1. FeTaNbO6 (P42nm): r2SCAN+U Fe 3d orbital occupancy per atom 6.1, centroid of the occupied Fe 3d PDOS (E_VBM = 0) -3.36 eV, Ta 5d orbital occupancy per atom 2.3, centroid of the occupied Ta 5d PDOS (E_VBM = 0) -5.31 eV, Nb 4d orbital occupancy per atom 2.5, centroid of the occupied Nb 4d PDOS (E_VBM = 0) -5.31 eV
2. La4Pd3Ge (Pmm2): r²SCAN La 5d projected DOS at the Fermi level (states/eV per La atom) 0.86, La 4f projected DOS at the Fermi level (states/eV per La atom) 0.092, Pd 4d projected DOS at the Fermi level (states/eV per Pd atom) 0.093, Ge 4s projected DOS at the Fermi level (states/eV per Ge atom) 0.018, Ge 4p projected DOS at the Fermi level (states/eV per Ge atom) 0.27
3. C15H16O2S (P-1): r2SCAN+rVV10 energy above hull (E_hull) 150 meV/atom, cohesive energy Ec 4.91 eV/atom, theoretical density 1.41 g cm⁻³
4. Ca2BiMnO6 (Cmc21): HSE06 calculated Eg 3.0 eV